Computed values

At the r2SCAN level, V<sub>W</sub><sup>×</sup> (8-fold site) in W<sub>6</sub>PCl<sub>17</sub> (Imm2) (relative to the pure elements, supercell of 24 atoms) (remark: doubtful: it includes the strain energy of another functional's geometry) shows a formation energy of 2.50 eV.
At the LDA level, Sr<sub>Mg</sub> (4-fold site) in magnesium boronitride (P4/mmm) (site fraction 1/12) (remark: doubtful: it includes the strain energy of another functional's geometry) shows a substitution energy of 1.80 eV.
At the PET-OMat-S (machine-learned potential) level, the (001) surface of TiWSi4 (C2/m) (14.1 Å film) shows a surface energy of 1.40 J/m2.
According to PBEsol, SnCuAg2Se4 (I-42m) has a density of states within about 0.4 eV of the Fermi level of 0.465 states/eV per atom.
According to r2SCAN, the (110) face of MgVRu<sub>2</sub> intermetallic (P4/mmm) (6.3 Å thick) has a surface energy of 2.42 J/m2.
According to r2SCAN+SOC, the (110) surface of HgTl (Pm-3m) (8.0 Å film) has a theoretical band gap of 0.00 eV.
According to r2SCAN, the (010) surface of CdZn4Se2Te3 (Cm) (8.5 Å film) has an ionization energy of 5.67 eV.
At the PBEsol level, Hf2TiRh3 (P4/mmm) shows a bulk modulus of 197 GPa.
According to PBEsol, V<sub>Fe</sub><sup>×</sup> in Ru<sub>2</sub>FeAl intermetallic (P4/mmm) (simulation box of 32 atoms) has a density of states within about 0.4 eV of the Fermi level of 0.779 states/eV per atom, a spin polarisation near the Fermi level of 2.18 %, a net spin moment of the cell of 19.39 μB and a largest spin moment on one atom of 2.635 μB.
According to PBEsol, Y<sub>Sc</sub> in BaScTe<sub>3</sub> (barium scandium telluride) (P-1) (site fraction 1/6) has a substitution energy of -0.51 eV.
At the r2SCAN level, the (10-10) surface of Ta2PdAl3 (P63/mmc) (13.4 Å film) shows a mean distance to the nearest neighbour of 2.607 Å, a distance between the film's outermost nuclei of 12.29 Å and a shortest distance between two atoms of 2.402 Å.
According to HSE06, Hg<sub>In</sub> in chalcopyrite silver indium disulfide (I-42d) (site fraction 1/10) has a theoretical widest gap near the Fermi level of 1.372 eV and a theoretical gap between filled and empty levels of 0.000 eV. Measurements on undoped AgInS2 (chalcopyrite, I-42d) find a band gap of 1.87 eV (300 K).
At the MACE-MPA-0 (machine-learned potential) level, the (110) surface of Ti3Mo2Co (P4/mmm) (8.7 Å film) shows a surface energy of 2.13 J/m2.
At the HLE16 level, a 2D form of USbAsO<sub>6</sub> (Cm) (N = 2 layers) (remark: doubtful) shows an electron affinity of 6.62 eV.
At the vdW-DF-cx level, V<sub>S</sub><sup>×</sup> in ordered MgS<sub>0.5</sub>Te<sub>0.5</sub> (R3m) (relative to the pure elements, supercell of 64 atoms) (remark: doubtful: it includes the strain energy of another functional's geometry) shows a formation energy of 4.40 eV.
At the HSE06 level, Au substituting for Rh in V4Rh4Co (I4/mmm) (1 in 12) shows a density of states within about 0.4 eV of the Fermi level of 0.566 states/eV per atom.
At the HISS level, a (110) thin film of WRu<sub>3</sub>Al<sub>2</sub> intermetallic (approximately 8 Å thick, {110} in cubic notation, with copper replacing the outermost aluminum) shows a density of states within about 0.2 eV of the Fermi level of 0.474 states/eV per atom.
At the vdW-DF-cx level, rhodium diarsenide (001) (P2<sub>1</sub>/c) (8.4 Å thick) shows a theoretical band gap of 0.00 eV. When bulk RhAs2 (P21/c) is measured, the optical gap is 1.15 eV (powder, 298 K, diffuse reflectance).
At the r2SCAN+rVV10 level, a neutral W vacancy (next to 2 Se and 4 Te) in WMoSeTe3 (Pmm2) (24-atom cell) shows a mean outward shift of the defect site's first shell of neighbours of -0.047 Å and a largest shift of a host atom of 0.133 Å.
At the HSE06 level, a neutral Mo-on-Ti antisite in Ti2MoBi (P4/mmm) (32-atom cell) shows a density of states within about 0.4 eV of the Fermi level of 0.500 states/eV per atom.
According to r2SCAN, the (100) face of CaCu<sub>4</sub>Zn<sub>4</sub> intermetallic (I4/m) (8.2 Å thick) has a theoretical band gap of 0.00 eV.
According to r2SCAN+D3(BJ), Ti<sub>5</sub>Se<sub>4</sub> (titanium selenide) (I4/m) has a density of states within about 0.4 eV of the Fermi level of 0.715 states/eV per atom.
At the HSE06 level, the (110) face of CdHg<sub>2</sub>Te<sub>3</sub> (cadmium mercury telluride) (F222) (4.5 Å thick) (remark: doubtful: it includes the strain energy of another functional's geometry) shows a surface energy of 0.09 J/m2.
According to B1WC, Ba<sub>8</sub>AgAs<sub>5</sub> (barium silver arsenide) (I-4) has a theoretical widest gap near the Fermi level of 1.670 eV and a theoretical gap between filled and empty levels of 1.670 eV.